First-principles data

Compound & System & Theory & Remark & Common logarithm of the reaction probability per surface collision from the gas phase at 300 °C, layer blocking not included \\
\hline
reaction Mo(CH2CHCH2)Cp(CO)2* → Mo(CH2CHCH2)(CO)2* + (Cp)* on Mo(110) precovered with 4.6 H per nm² & supercell area of 1.75 nm² & harmonic transition-state theory on optB88-vdW//rev-vdW-DF2 & the same calculation in rev-vdW-DF2 missed its lab check on clean surfaces' barriers; may be too fast, as any rise to the separated fragments isn't counted; DFT didn't follow the whole path & 0.0 \\
dissociation of adsorbed H2O into adsorbed OH and H on Ru(0001) at an EtCp precoverage of 1.9 nm⁻² & supercell area of 1.59 nm² & harmonic transition-state theory on r²SCAN+rVV10//rev-vdW-DF2 & the same calculation in rev-vdW-DF2 missed its lab check on clean surfaces' barriers; any barrier to entering the layer is left out & -1.9 \\